[r²SCAN+rVV10] CdMg₂Te₃ (Cc): E_f = -0.9 eV/atom
[DFT (r2SCAN)] InZn₂AgTe₄ (I-42m): E_f = -0.5 eV/atom
[DFT (r2SCAN)] RuPb₂CaO₆ (R-3): E_f = -1.6 eV/atom
[HSEsol] Ga₂GeSe (I-42d): E_f = -0.3 eV/atom
[r²SCAN+rVV10] Y4Sb3Te (Pmmm): E_f = -1.5 eV/atom
[r²SCAN+D4] CdSiN₂ (Pna2₁): E_f = -0.8 eV/atom
[optB86b-vdW] PtSbTe (P2₁3): E_f = -0.4 eV/atom
[hybrid DFT (HSE06)] ZnHoCsTe₃ (Cmcm): E_f = -1.3 eV/atom
[DFT (r2SCAN)] CaAs₂P (P-1): E_f = -0.7 eV/atom
[r²SCAN+rVV10] InSr₃P₃ (Pnma): E_f = -1.2 eV/atom
[r²SCAN+rVV10] CaV3O5 (Cmcm): E_f = -2.8 eV/atom
[r²SCAN+rVV10] Sc₃As₂S (C2/m): E_f = -1.8 eV/atom
[DFT (r2SCAN)] Nb₂Se₂S (P2₁/m): E_f = -1.1 eV/atom
[DFT (r2SCAN)] Sr2CuGa3 (Fmmm): E_f = -0.4 eV/atom
[r²SCAN+rVV10] CdMgTe₂ (P-4m2): E_f = -0.8 eV/atom
[DFT (r2SCAN)] Sn₂AlZr₅ (I4/mcm): E_f = -0.6 eV/atom
[HSEsol] chalcopyrite silver aluminum telluride: E_f = -0.5 eV/atom
[r²SCAN+rVV10] K2MgGeTe4 (I-42m): E_f = -0.9 eV/atom
[DFT (r2SCAN)] CaCo2P2 (I4/mmm): E_f = -0.9 eV/atom
[r²SCAN+rVV10] cadmium hypophosphite (C2/c): E_f = -1.2 eV/atom
[r²SCAN+rVV10] Cd₂CsCl₅ (P2₁/m), no spin: E_f = -1.6 eV/atom
[r²SCAN+U] Cu₂MnAs₂O₈ (P-1): E_f = -1.4 eV/atom
[DFT (r2SCAN)] Zn₂Pt₂Ba₃As₄ (P-3m1): E_f = -1.0 eV/atom
[DFT (r2SCAN)] Y2Al (Pnma): E_f = -0.3 eV/atom